DFT results

DFT-r2SCAN gives monoclinic Co2Cu2FePt4 (Cm) a density of states within about 0.2 eV of the Fermi energy of 0.568 states/eV per atom, a spin polarization near the Fermi level of -48.37 % and a largest atomic spin magnetic moment of 3.261 μ_B.

DFT-r2SCAN gives Ni3Au2AgBi2 (Amm2) a density ρ of 12.65 g/cm³, a mean nearest-neighbour distance of 2.683 Å, a lattice parameter a of 4.113 Å, a unit cell dimension b of 6.626 Å, a c-axis lattice parameter of 10.56 Å and an average Bi-site bond length (12 nearest neighbors) of 2.989 Å.

PBEsol+D3(BJ) predicts that trigonal Br6Ca2Pb (P-31m) has a CBM effective mass of 1.37 m0.

PBEsol+SOC predicts that orthorhombic CoNa2S2 (Ibam) has a magnetic moment of 0.58 μ_B/atom.

DFT-PBEsol predicts that monoclinic AgBi2Te4Zr (P2/m) (at a pressure of 2 GPa) has a lattice parameter a of 8.145 Å, a unit cell dimension b of 3.714 Å, a c-axis lattice parameter of 7.374 Å, a density ρ of 8.544 g/cm³, a mean nearest-neighbour distance of 2.913 Å and an average Zr-site bond length (6 nearest neighbors) of 2.898 Å.

DFT-HSE06 gives Cd4ZnSe3STe (C2) (Imm2 order with 40% unlike pairs) a lattice parameter a of 6.076 Å, a unit cell dimension b of 30.49 Å, a c-axis lattice parameter of 4.287 Å, a density ρ of 5.381 g/cm³ and a mean nearest-neighbour distance of 2.602 Å.

DFT-HSE06 gives cubic HfO4Si (F-43m) (ε_[110] = -1.2%, uniaxial) a calculated lowest direct bandgap of 6.265 eV.

SevenNet-l3i5 (machine-learned potential) gives Zn3GeS4 (Pmm2) (remark: without LO-TO splitting) a highest-frequency Γ mode without LO–TO splitting of 292 cm-1.

DFT-r2SCAN predicts that orthorhombic ordered Sn0.5Ge0.5 (Amm2) (ε_[100] = -1%, uniaxial) has a mean atomic volume of 23.1 Å3/atom.

DFT-PBEsol gives GdNbO4 (C2/c) (+2% uniaxial strain along [010], other dimensions held) a magnetic moment of 1.17 μ_B/atom.

DFT-r2SCAN predicts that orthorhombic Al5AsP2Sb2 (Imm2) has a B_0 of 71 GPa.

DFT-PBEsol predicts that tetragonal MoPd9Ta2 (P4/mmm) has a mean atomic volume of 15.0 Å3/atom.

DFT (LDA) gives orthorhombic MgNb2O5 (Cmcm) (remark: doubtful: the gap is so narrow that the bands may be crossed or inverted) a calculated E_g of 0.03 eV.

rev-vdW-DF2 predicts that orthorhombic AgInS (Ima2) (remark: doubtful: it relaxed to a cell whose proportions differ from the given one's by over 8%) has a calculated E_g of 0.00 eV.

DFT-PBEsol predicts that hexagonal CuFeSi (P63/mmc) (remark: not the ground state) has a magnetic moment of 0.40 μ_B/atom.

r2SCAN+D3(BJ) gives SeO2Cl2 (Fdd2) (at 4 GPa) a mean atomic volume of 18.5 Å3/atom.

DFT-r2SCAN predicts that orthorhombic Cu2PbS2Te (Imm2) (at a pressure of 0.5 GPa) (remark: doubtful: it relaxed to a cell whose proportions differ from the given one's by over 8%) has a mean atomic volume of 23.4 Å3/atom.

LDA+U predicts that monoclinic CuSe4W (P2/c) has a density of states within about 0.4 eV of the Fermi energy of 0.523 states/eV per atom.

DFT-r2SCAN predicts that CCr2Ga MAX phase (-2% (0001) biaxial strain) has an out-of-plane strain ε_⊥ for the (0001) orientation of 1.539 %.

DFT-r2SCAN predicts that orthorhombic Al6Ni3Pt2Ti (Amm2) (ε_[100] = +2.25%, uniaxial) has a mean atomic volume of 13.5 Å3/atom.

PET-MAD-S 1.6 (machine-learned potential) gives tetragonal CuGa5Ru4 (P4/mmm) (remark: without LO-TO splitting) a highest-frequency Γ mode without LO–TO splitting of 235 cm-1.

HISS gives Ba2Au3Pb4As (P-4m2) (remark: doubtful) a density of states within about 0.2 eV of the Fermi energy of 0.385 states/eV per atom.

DFT-HSE06 predicts that ScAg3As2O8 (C2/m) (+2.4% biaxial strain in the (100) plane) has a first-shell Sc bond distance (max.) of 2.158 Å and an out-of-plane strain ε_⊥ for the (100) orientation of -2.060 %.

PET-OMat-S (machine-learned potential) predicts that orthorhombic HfNZr2 (Immm) (-1.5% (001) biaxial strain) has a mean atomic volume of 17.7 Å3/atom.